Computed values

We ran PET-OMat-S (machine-learned potential) on CoBi2O6 in P-31m and found that its lowest optical phonon at the zone centre (negative if imaginary) is 43.07 cm⁻¹.